formula & symmetry & method & calculated minimum direct energy gap [eV] \\
\hline
monoclinic LiBiHf₂O₆ & C2/m & SCAN & 3.407 \\